Calculated properties

With r²SCAN, we obtain for a P substitutional on O in NbO in Pm-3m, cubic (P doping level: 16.7%) a density of states within about 0.4 eV of the Fermi level of 0.341 states/eV per atom. With EV93, we obtain for a Se substitutional on Te in La5InTe4 in I4/m, tetragonal (1/16 substitution) a density of states within about 0.4 eV of the Fermi level of 0.569 states/eV per atom. With PBEsol+U, we obtain for a neutral Cr monovacancy (6-fold site) in KCr3O8 in P-1, triclinic (calculated in a cell of 36 atoms) a net spin moment of the cell of 3 μB and a largest spin moment on one atom of 1.706 μB. With rev-vdW-DF2, we obtain for an Y substitutional on Ca in CaPd2Ga3 in P6/mmm, hexagonal (1/6 substitution) a density of states within about 0.4 eV of the Fermi level of 0.429 states/eV per atom. With PBEsol, we obtain for O substituting for C (site 4 of 5) in Ta5TiC5Si in Cm (10% O) a density of states within about 0.4 eV of the Fermi level of 0.350 states/eV per atom. With r²SCAN, we obtain for a Ga substitutional on B in FeB-type TiB (Ga doping level: 12.5%) a density of states within about 0.4 eV of the Fermi level of 0.480 states/eV per atom. Calculations on the (001) surface of ZrTa8Nb2 in C2/m, monoclinic (14.3 Å slab) with r²SCAN yield a density of states within about 0.2 eV of the Fermi level of 1.172 states/eV per atom. With r²SCAN, we obtain for the (001) surface of NiSiO3 in C2/c (4.9 Å film) (remark: doubtful: the cells may differ in a second way, such as a distortion that only some of them made, so their differences needn't come from the stated change) a surface energy of 1.31 J/m². With LDA, we obtain for the (001) surface of Ca2NbN3 in C2/c (10.5 Å film) an electron affinity of 1.80 eV. With r²SCAN, we obtain for an As substitutional on Se (site 9 of 9) in Ta4MoSSe9 in Cm, monoclinic (1/27 substitution) a density of states within about 0.4 eV of the Fermi level of 0.595 states/eV per atom. With HSE06, we obtain for a neutral Au vacancy (next to 9 Au and 1 Cu) in SrAu11Cu in P-1 (26-atom cell) (remark: doubtful) a density of states within about 0.4 eV of the Fermi level of 0.217 states/eV per atom. With LDA, we obtain for AlB2NSb2 in Cm (remark: doubtful: the average over energy may be far from the value at the Fermi level itself, and can even change the other way) a density of states within about 0.4 eV of the Fermi level of 0.101 states/eV per atom.